Calculated properties

Crystal; Case; Functional; Remark; Result
reaction Co(iPr-amd)2* → Co(iPr-amd)* + iPr-amd* on Si-terminated CoSi2(111) precovered with 4.0 I per nm²; 1.49 nm² cell, iPr-amd: N,N'-diisopropylacetamidinate; RPBE//rev-vdW-DF2; "a lower path may have been missed; may be bound too weakly, as this method favours another spin; the reactant is unbound in this method, so this means little"; activation energy (E_a) relative to the adsorbed reactant state 3.01 eV
reaction Ru(cymene)(chd)* → Ru(cymene)* + chd* on Ru(10-15) precovered with 5.9 NH per nm²; 1.69 nm² cell, chd: 1,3-cyclohexadiene, cymene: p-cymene; r²SCAN+rVV10//rev-vdW-DF2; "the same calculation in rev-vdW-DF2 missed its lab check on clean surfaces' barriers; the layer rearranges into a higher form than its reference, and a lower one may exist; an adsorbate's ring lies on the surface, and has nearly left its metal; an adsorbed state may be short-lived; the search may have missed a lower arrangement of the layer"; activation energy (E_a) relative to the adsorbed reactant state 0.32 eV
hydrogen loss from adsorbed CH₃CH(CH₂)NCHCH (CH₃CH(CH₂)NCHCH* → CH₃C(CH₂)NCHCH* + H*) on the Ni/Si-terminated NiSi(010) slab with bulk axes b < a < c; -; optB88-vdW//rev-vdW-DF2; the same calculation in rev-vdW-DF2 missed its lab check; activation energy (E_a) relative to the adsorbed reactant state 0.87 eV
reaction Ir(Me-amd)(CO)₂* → Ir(CH₃NC(CH₃)NCH₂)(CO)₂* + H* on Ir(111) precovered with 15.5 Zn per nm²; 1.61 nm² cell, Me-amd: N,N'-dimethylacetamidinate; RPBE//rev-vdW-DF2; the reactant is unbound in this method, so this means little; activation energy (E_a) relative to the adsorbed reactant state 1.97 eV
reaction MoHCp(CO)3* → MoHCp(CO)2* + CO* on Mo(110) precovered with 9.1 CO per nm²; 1.75 nm² cell; r²SCAN+rVV10//rev-vdW-DF2; "the same calculation in rev-vdW-DF2 missed its lab check on clean surfaces' barriers; the saddle has no imaginary mode on a rigid slab"; "activation energy (E_a) relative to the adsorbed reactant state 0.06 eV; change in apparent activation energy relative to the clean surface, both measured from the gas phase 1.44 eV"
RuH₂(PF₃)₄(a) → RuH₂(PF₃)₃(a) + PF₃(a), RuAl(110), Al/Ru termination; -; optB88-vdW//rev-vdW-DF2; "the same calculation in rev-vdW-DF2 missed its lab check; a pose with a barely broken bond is lower; only an estimate, as no saddle converged"; activation energy (E_a) relative to the adsorbed reactant state 0.31 eV
H elimination from adsorbed Rh(hfac)(CO)₂, Rh(hfac)(CO)₂* → Rh(CF₃C(O)CC(CF₃)O)(CO)₂* + H*, on Rh(111) at an Si precoverage of 10.2 nm⁻²; 1.57 nm² cell, hfac: hexafluoroacetylacetonate; RPBE//rev-vdW-DF2; "the surface itself rearranges; the barrier may be too high, as the path starts above the reactants' lowest state"; activation energy (E_a) relative to the adsorbed reactant state 0.77 eV
reaction Cu(Me-amd)* → Cu(CH3NC(CH3)NCH2)* + H* on Al-terminated θ-CuAl2(001) precovered with 21.9 Cu per nm²; 1.46 nm² cell, Me-amd: N,N'-dimethylacetamidinate; r²SCAN+rVV10//rev-vdW-DF2; "the same calculation in rev-vdW-DF2 missed its lab check on clean surfaces' barriers; the surface itself rearranges; the layer rearranges into a lower form than its reference; an adsorbed state may be short-lived; the layer has a lower arrangement that the search missed; counts from the reactant's rearranged layer; the top may be too high, as its layer is in a higher form than the reactant's; the layer is metastable"; activation energy (E_a) relative to the adsorbed reactant state 1.10 eV